DFT results

crystal; space group; method; cell volume per atom [Å³ per atom]
Ti₃VO₆; Cmmm, orthorhombic; PBE+U; 11.2